First-principles data

1. MnP-type palladium monogermanide: r2SCAN+SOC density of states within about 0.4 eV of the Fermi level 0.260 states/eV per atom
2. LaPdAl<sub>2</sub> (#63): DFT-PBEsol density of states within about 0.4 eV of the Fermi level 0.786 states/eV per atom
3. PtAuAl (Cmmm), 1 + 1 superlattice: r2SCAN+SOC density of states within about 0.4 eV of the Fermi level 0.315 states/eV per atom
4. face-centered tetragonal indium: r2SCAN-L density of states within about 0.4 eV of the Fermi level 0.476 states/eV per atom
5. PdAu (#227), (2+2) SL: DFT (LDA) density of states within about 0.4 eV of the Fermi level 0.753 states/eV per atom
6. VZnGa<sub>2</sub> (#119): MS2 density of states within about 0.4 eV of the Fermi level 0.506 states/eV per atom
7. Au<sub>2</sub>In<sub>3</sub> (#164): v2-sregTM density of states within about 0.4 eV of the Fermi level 0.371 states/eV per atom
8. NbMoN<sub>2</sub> (#194): DFT-HSE06 density of states within about 0.4 eV of the Fermi level 0.208 states/eV per atom
9. ordered W<sub>0.5</sub>Mo<sub>0.5</sub>Ru (#123): rSCAN density of states within about 0.4 eV of the Fermi level 0.950 states/eV per atom
10. IrSi<sub>2</sub> (#12): DFT-PBEsol density of states within about 0.4 eV of the Fermi level 0.279 states/eV per atom
11. TaRhCuNi3 (R3m): DFT-PBEsol density of states within about 0.4 eV of the Fermi level 0.977 states/eV per atom
12. BaMg<sub>2</sub>AuCd (#107): WC density of states within about 0.4 eV of the Fermi level 0.649 states/eV per atom
13. Ir<sub>4</sub>GaSn<sub>2</sub>Pb (#187), (1+1) SL: DFT-PBEsol density of states within about 0.4 eV of the Fermi level 0.492 states/eV per atom
14. ordered ScZr<sub>1.5</sub>Ti<sub>1.5</sub>P<sub>2</sub> (#25), (1+1) SL: DFT-r2SCAN density of states within about 0.4 eV of the Fermi level 0.679 states/eV per atom
15. Zr<sub>8</sub>NiPtAlGa (#89), (1+1) SL: HSE03 density of states within about 0.4 eV of the Fermi level 1.033 states/eV per atom
16. Ti<sub>2</sub>TaWMo<sub>2</sub>Co<sub>2</sub> (#25), (1+1) SL: DFT-r2SCAN density of states within about 0.4 eV of the Fermi level 0.795 states/eV per atom, spin polarisation near the Fermi level 22.41 %, largest spin moment on one atom 1.606 μB
17. CrCo2In (Fm-3m): DFT-PBEsol density of states within about 0.4 eV of the Fermi level 1.171 states/eV per atom, spin polarisation near the Fermi level 65.69 %, largest spin moment on one atom 1.764 μB, magnetocrystalline anisotropy (positive for an easy axis) 0.000 meV/atom, magnetocrystalline anisotropy per volume (positive for an easy axis) 0.000 MJ/m³, orbital moment of the most magnetic element 0.004 μB
18. BaAuP (#119): optPBE-vdW density of states within about 0.4 eV of the Fermi level 0.271 states/eV per atom
19. Zr<sub>4</sub>RuRh<sub>3</sub> (#38): DFT-HSE06 density of states within about 0.4 eV of the Fermi level 0.337 states/eV per atom
20. ordered Ba<sub>0.5</sub>Sr<sub>0.5</sub>MgCoGa<sub>2</sub> (#123), (2+2) SL: HISS density of states within about 0.4 eV of the Fermi level 0.462 states/eV per atom
21. Ba<sub>2</sub>HgSn (#123): DFT-PBEsol density of states within about 0.4 eV of the Fermi level 0.663 states/eV per atom
22. CdZn<sub>2</sub>SeTe<sub>2</sub> (#21): DFT-PBEsol density of states within about 0.4 eV of the Fermi level 0.042 states/eV per atom, shear modulus (Hill average) 23.83 GPa, Young's modulus (Hill average) 62.67 GPa, Poisson's ratio (Hill average) 0.315, longitudinal speed of sound in a polycrystal 3.717 km/s, transverse speed of sound in a polycrystal 1.932 km/s
23. rock-salt niobium carbide (#225): MS2 density of states within about 0.4 eV of the Fermi level 0.351 states/eV per atom
24. Ti<sub>3</sub>Zn (#221): DFT (LDA) density of states within about 0.4 eV of the Fermi level 1.218 states/eV per atom
25. MnMoCo<sub>2</sub>Ni<sub>4</sub> (#123), (1+1) SL: SCAN+rVV10 density of states within about 0.4 eV of the Fermi level 0.727 states/eV per atom, spin polarisation near the Fermi level -2.22 %, largest spin moment on one atom 3.643 μB
26. ZnSnTe<sub>2</sub> (#166), (1+1) SL: SG4 density of states within about 0.4 eV of the Fermi level 0.306 states/eV per atom
27. AuSn<sub>4</sub>Sb (#166): DFT-r2SCAN density of states within about 0.4 eV of the Fermi level 0.428 states/eV per atom
28. Sr4Hg3Ga (Pmm2): DFT-PBEsol density of states within about 0.4 eV of the Fermi level 0.824 states/eV per atom
29. BaSrRuNbO<sub>6</sub> (#216), (1+1) SL: SCAN density of states within about 0.4 eV of the Fermi level 0.432 states/eV per atom, largest spin moment on one atom 0.000 μB
30. ordered Hf<sub>0.5</sub>Ti<sub>0.5</sub>Cl<sub>3</sub> (#162): r2SCAN+D3(BJ) density of states within about 0.4 eV of the Fermi level 0.408 states/eV per atom
31. GePbC (#109): DFT-PBEsol (remark: doubtful: the cell's symmetry or starting geometry may have kept it from a lower structure) density of states within about 0.4 eV of the Fermi level 0.446 states/eV per atom
32. LaYIr<sub>2</sub>As<sub>2</sub> (#25), (2+2) SL: MS0 density of states within about 0.4 eV of the Fermi level 0.573 states/eV per atom